{"formula": "ordered Mg0.5Zn0.5O", "sg": "No. 164", "case": "+2.4% strain applied along the [11-20] axis", "xc": "optB86b-vdW+U", "remark": "doubtful", "hole conductivity effective mass (directional harmonic mean) [m₀]": 1.415}